Simulation summary

PBEsol gives Ge5Si2C (Cmm2, No. 35) (at 16 GPa) a near-Fermi-level density of states (DOS, window half-width ≈ 0.2 eV) of 0.055 states/eV per atom.

HSE06 gives TaRuCu4 intermetallic (F-43m, No. 216) a near-Fermi-level density of states (DOS, window half-width ≈ 0.2 eV) of 0.461 states/eV per atom.

revTPSS predicts that cubic GaFeMn2 (-1% biaxial strain in the (001) plane) has a near-Fermi-level density of states (DOS, window half-width ≈ 0.2 eV) of 0.935 states/eV per atom, an average v_F of 1.646 10⁵ m/s, a spin polarization near the Fermi level of 20.59 % and a largest atomic spin magnetic moment of 3.007 μ_B.

r²SCAN gives TiAuAl2 (P4/mmm) a near-Fermi-level density of states (DOS, window half-width ≈ 0.2 eV) of 0.434 states/eV per atom and an average v_F of 5.288 10⁵ m/s.

PBEsol gives Hf2GaB6 (hafnium gallium boride) (P6/mmm, No. 191) a near-Fermi-level density of states (DOS, window half-width ≈ 0.2 eV) of 0.192 states/eV per atom.

TASK predicts that Hf2Ge (I4/mcm) (+4.5% shear strain between [001] and [110]) has a near-Fermi-level density of states (DOS, window half-width ≈ 0.2 eV) of 0.276 states/eV per atom.

WC gives Hf2W (I4/mmm) a near-Fermi-level density of states (DOS, window half-width ≈ 0.2 eV) of 1.425 states/eV per atom and an average v_F of 3.365 10⁵ m/s.

r²SCAN+rVV10 predicts that Ag2CuAl3 (Cmmm) has a near-Fermi-level density of states (DOS, window half-width ≈ 0.2 eV) of 0.350 states/eV per atom.

BLYP predicts that Y3CuSi2Al3 (P-62m, No. 189) has a near-Fermi-level density of states (DOS, window half-width ≈ 0.2 eV) of 0.499 states/eV per atom.

optB88-vdW predicts that Au3GeBi2 (I4/mmm) has a near-Fermi-level density of states (DOS, window half-width ≈ 0.2 eV) of 0.476 states/eV per atom.

HISS gives YGe3 (yttrium germanide) (Cmcm, No. 63) a near-Fermi-level density of states (DOS, window half-width ≈ 0.2 eV) of 0.239 states/eV per atom.

PBEsol gives V2Ga intermetallic (I4/mmm, No. 139) (on the lattice of V2Al) a near-Fermi-level density of states (DOS, window half-width ≈ 0.2 eV) of 0.849 states/eV per atom, an average v_F of 2.880 10⁵ m/s, an orientationally averaged unscreened plasma frequency of 3.983 eV, a free-carrier plasma energy in the ab plane of 4.679 eV, an orientation-averaged ρλ product of 10.39 10⁻¹⁶ Ω m² and a basal-plane resistivity scaling figure of merit (ρ_0λ) of 7.508 10⁻¹⁶ Ω m².

LDA predicts that MAX-phase niobium gallium carbide (+1.5% biaxial strain in the (0001) plane) has a near-Fermi-level density of states (DOS, window half-width ≈ 0.2 eV) of 0.452 states/eV per atom.

optB88-vdW gives Mg4IrAuSn2 intermetallic (P-6m2, No. 187) a near-Fermi-level density of states (DOS, window half-width ≈ 0.2 eV) of 0.259 states/eV per atom.

LDA predicts that Y3ZnGa3Ge2 (yttrium zinc gallium germanide) (P-62m, No. 189) has a near-Fermi-level density of states (DOS, window half-width ≈ 0.2 eV) of 0.363 states/eV per atom.

WC gives MgRh2NiC (magnesium rhodium nickel carbide) (P4/mmm, No. 123) (-2.4% biaxial strain in the (110) plane) a near-Fermi-level density of states (DOS, window half-width ≈ 0.2 eV) of 0.269 states/eV per atom, a strain-induced change in total energy of 16.37 meV/atom and an avg. in-plane stress (+ = tension) of -8.976 GPa.

LAK predicts that Cu2YGeP (I4mm, No. 107) has a near-Fermi-level density of states (DOS, window half-width ≈ 0.2 eV) of 0.411 states/eV per atom.

LDA predicts that Co3N (P6322) (-0.75% uniaxial strain along [0001]) has a near-Fermi-level density of states (DOS, window half-width ≈ 0.2 eV) of 1.331 states/eV per atom, a spin polarization near the Fermi level of -37.34 % and a largest atomic spin magnetic moment of 0.767 μ_B.

r²SCAN+rVV10 gives Zr3Ti3CoSe2 (zirconium titanium cobalt selenide) (P-62m, No. 189) a near-Fermi-level density of states (DOS, window half-width ≈ 0.2 eV) of 0.633 states/eV per atom.

r²SCAN predicts that Ca2AgSn intermetallic (Fm-3m, No. 225) has a near-Fermi-level density of states (DOS, window half-width ≈ 0.2 eV) of 0.403 states/eV per atom, an average v_F of 5.881 10⁵ m/s, an orientationally averaged unscreened plasma frequency of 4.151 eV and an orientation-averaged ρλ product of 17.95 10⁻¹⁶ Ω m².

optB88-vdW predicts that ZrSiNbN3 (P3m1, No. 156) has a near-Fermi-level density of states (DOS, window half-width ≈ 0.2 eV) of 0.283 states/eV per atom.

WC predicts that ZrIrNiSi2 (I-4m2) (on the lattice of ZrCoNiSi2) has a near-Fermi-level density of states (DOS, window half-width ≈ 0.2 eV) of 0.546 states/eV per atom.

OFR2 gives V2Ti2CN3 (Imm2, No. 44) a near-Fermi-level density of states (DOS, window half-width ≈ 0.2 eV) of 0.591 states/eV per atom.

PBEsol+SOC predicts that HfMn3P2 (hafnium manganese phosphide) (I4mm, No. 107) has a near-Fermi-level density of states (DOS, window half-width ≈ 0.2 eV) of 0.595 states/eV per atom, a largest atomic spin magnetic moment of 3.092 μ_B and a maximum magnitude of the site-projected orbital moment of 0.034 μ_B.

r²SCAN predicts that Hf2CrRh intermetallic (P4/mmm, No. 123) has a near-Fermi-level density of states (DOS, window half-width ≈ 0.2 eV) of 0.540 states/eV per atom, an average v_F of 3.811 10⁵ m/s, a spin polarization near the Fermi level of -49.54 % and a largest atomic spin magnetic moment of 1.756 μ_B.

PBEsol predicts that Cd2Ga2O5 (R3m) (on the lattice of Cd2In2O5) has a near-Fermi-level density of states (DOS, window half-width ≈ 0.2 eV) of 0.373 states/eV per atom.

TM predicts that AgZr intermetallic (P-3m1, No. 164) has a near-Fermi-level density of states (DOS, window half-width ≈ 0.2 eV) of 0.867 states/eV per atom.

HSE06 predicts that TaNb2Mo5 intermetallic (I4/mmm, No. 139) has a near-Fermi-level density of states (DOS, window half-width ≈ 0.2 eV) of 0.400 states/eV per atom.

PBEsol+SOC predicts that V2Pt intermetallic (Fmmm, No. 69) has a near-Fermi-level density of states (DOS, window half-width ≈ 0.2 eV) of 1.201 states/eV per atom.

LDA gives Y3Al intermetallic (Pm-3m, No. 221) a near-Fermi-level density of states (DOS, window half-width ≈ 0.2 eV) of 1.172 states/eV per atom and an average v_F of 3.058 10⁵ m/s.

SCAN gives TiVMoCu intermetallic (F-43m, No. 216) a near-Fermi-level density of states (DOS, window half-width ≈ 0.2 eV) of 1.127 states/eV per atom and an average v_F of 2.772 10⁵ m/s.

LDA predicts that W2RuIr intermetallic (I4/mmm, No. 139) has a near-Fermi-level density of states (DOS, window half-width ≈ 0.2 eV) of 0.749 states/eV per atom and an average v_F of 6.157 10⁵ m/s.